First-principles data

With r2SCAN+rVV10, we obtain for the etch step (*Si)SiH2(OH) + HF(g) + H2O(g) → *SiH + H2O(g) + SiH2F(OH)(g) (HF breaking the last Si-Si back bond, with H2O as the proton's relay) on Si(111) with one H bonded to every outermost Si atom (simulation cell with a 1.15 nm² cross-section parallel to the surface) (remark: this method missed its lab check on barriers) an activation barrier (from the adsorbed state) of 1.26 eV, a transition-state energy (relative to the separated reactants) of 0.27 eV and a reverse barrier (from the adsorbed products) of 1.95 eV.
With HSE06-D3(BJ)//r2SCAN+rVV10, we obtain for the etch step *HfF5 + HCl(g) → *HfF5-Cl + H (on 1 F) (HCl splitting its H-Cl bond) on fluorinated m-HfO2(-111) with 18.3 F/nm² (simulation cell with a 1.31 nm² cross-section parallel to the surface) (remark: not checked against measurements; the surface is metastable, as it has a lower form) an activation barrier (from the adsorbed state) of 0.87 eV, a transition-state energy (relative to the separated reactants) of 0.52 eV and an overall barrier (largest rise from any state to a later one) of 0.87 eV.